{"formula": "Ba2Sr6Ti5Re3O24", "sg": "C2/m", "xc": "r²SCAN+U", "ΔH_f [eV per atom]": -3.1}
{"formula": "BaYCuFeO₅", "sg": "P4mm", "xc": "DFT (r2SCAN)", "bulk elastic modulus [GPa]": 125}
{"formula": "beryllium hydride", "sg": "Pnma", "measured": "BeH2 (amorphous): density 0.65 g/cm³ (298 K)", "xc": "DFT (r2SCAN)", "mass per unit volume [g/cm³]": 0.63, "energy above the lowest-energy combination of other phases [meV atom⁻¹]": 31, "atomisation energy per atom [eV per atom]": 2.88}
{"formula": "CuTiTaO₅", "sg": "P2₁", "xc": "DFT (r2SCAN)", "mean atomic volume [Å^3/atom]": 14}